First-principles data

Formula & Space group & Case & Theory & Result & measured \\
\hline
orthorhombic cesium phosphate (Cs$_3$PO$_4$) & Pmmn, #59 & - & PBE & formation energy per atom -2.1 eV/atom & Cs3PO4 (Pnma): formation enthalpy = -1909 kJ/mol (298 K) \\
monoclinic SrOsO$_2$N & P2/m, #10 & - & r2SCAN & current spin polarization along the optimal direction 0.0 %; maximum altermagnetic spin splitting 0.00 eV; mean altermagnetic spin-splitting energy ⟨ΔE⟩ 0.000 eV & - \\
alpha-titanium monoxide & - & spin-restricted & r2SCAN+U & density 4.91 g/cc; total density of states (TDOS) at E$_F$ 0.193 per eV per atom & TiO (α, monoclinic, C2/m): density = 4.93 g/cm³ (theoretical density) \\
Cu4NiO5 & C2/m & - & r2SCAN & cell volume per atom 10 Å³/atom & - \\
CoV2O4 & Fd-3m & - & r2SCAN & magnetization M 0.1 μB per atom & saturation moment per atom = 0.19 μB (spinel, 4.2 K) \\
orthorhombic LuAcO$_3$ & Imma, #74 & - & PBEsol, harmonic & minimum PBEsol ω$_{opt}$ at Γ (< 0 if imaginary) -40 cm^-1; highest Γ-point phonon frequency without LO-TO splitting (PBEsol) 655 cm^-1; lowest cell-doubling zone-boundary phonon frequency from PBEsol (imaginary frequencies given as negative) -74 cm^-1; PBEsol minimum phonon frequency ω$_{min}$ (negative if imaginary, otherwise set to 0) -74 cm^-1; maximum phonon frequency (PBEsol) 656 cm^-1 & - \\
orthorhombic Co$_2$Ni$_2$B & Ibam, #72 & - & r2SCAN & density 8.50 g/cc; energy above the convex hull of competing phases 140 meV/atom; cohesive energy (E$_{coh}$) 5.02 eV/atom; total density of states (TDOS) at E$_F$ 0.64 per eV per atom & - \\
orthorhombic Sr$_2$H$_3$(NH$_2$) & Imm2, #44 & - & DD-RSH-CAM with spin-orbit coupling & computed DD-RSH-CAM minimum direct gap minus fundamental gap 0.00 eV & - \\
tetragonal Au$_4$Al & P4/mnc, #128 & - & r2SCAN & density 14.53 g/cc; energy above the convex hull of competing phases 107 meV/atom; cohesive energy (E$_{coh}$) 3.56 eV/atom; total density of states (TDOS) at E$_F$ 0.34 per eV per atom & Au4Al (cubic, P4132): density = 16.2 g/cm³ \\
trigonal NaAl(CO$_3$)$_2$ & P-31c, #163 & - & r2SCAN & formation energy per atom -2.1 eV/atom & - \\
orthorhombic AgCuZr$_2$F$_{11}$ & Cmmm, #65 & - & r2SCAN & largest atomic magnetic moment 0.70 Bohr magnetons; volume magnetization μ$_{0M}$ 0.00 T; energy advantage of parallel spin alignment over the best alternative arrangement -2 meV per magnetic atom & - \\
orthorhombic cadmium pyroborate (Cd$_2$B$_2$O$_5$) & Pnn2, #34 & - & r2SCAN & computed E$_g$ (direct) 2.87 eV & - \\
elpasolite Rb$_2$NaYF$_6$ & - & - & r2SCAN & formation energy per atom -3.6 eV/atom & - \\
monoclinic CrMo$_2$O$_6$ & P2$_1$/c, #14 & - & PBE & modulus of rigidity (G) 113 GPa; elastic modulus 289 GPa & - \\
trigonal GeSi$_2$O$_6$ & P3$_2$, #145 & - & r2SCAN & density 3.21 g/cc; energy above the convex hull of competing phases 34 meV/atom; cohesive energy (E$_{coh}$) 5.92 eV/atom & - \\
orthorhombic Cu$_3$BeI$_5$ & C222, #21 & - & r2SCAN+rVV10 & cell volume per atom 28 Å³/atom & - \\